Calculated properties

formula; case; functional; remark; ¹³C Fermi contact term a [MHz]; axial component b of the carbon-13 hyperfine tensor (A∥ = a + 2b) [MHz]
4H-CSi; Cl_C, 4H polytype, charge +2, spin 1/2, on the hexagonal site of C, about Cs symmetry, nucleus: C with 4 Si at 1.88 to 1.89 Å, 4.38 Å from the atom with the most spin, mean of 3 alike; r2SCAN on HSE06 geometries; in a test radical the isotropic part was over 25% off the all-electron value; 23.0; 1.23